DFT results

HSE06+D3(BJ) predicts that a 2D sheet of Ni₅AlSe₂ (I4/mmm, No. 139) (1 layer) has a density of states within about 0.2 eV of the Fermi level of 0.261 states/eV per atom.
HISS predicts that Ge substituting for Ga in Ga2Al4AsSb5 (Pmm2) (1 in 8) has a calculated widest gap near the Fermi level of 0.845 eV, a net spin moment of the cell of 1 μB and a largest spin moment on one atom of 0.096 μB.
HSE06 hybrid DFT gives the Nb₃Rh(1 1 0) surface (Fm3̄m, No. 225) (9.0 Å film) a density of states within about 0.2 eV of the Fermi level of 0.623 states/eV per atom.
HSE06 hybrid DFT predicts that the (100) surface of YNi2Al2 (I4/mmm) (4.0 Å film) has a work function of 3.74 eV.